First-principles data

Task: estimate the r²SCAN result for a neutral vacancy on the O sublattice (V_O) (site 2 of 7) in MgCdZn5O7 [R3m] (relative to the pure elements, supercell of 42 atoms).
Answer: energy of formation 4.19 eV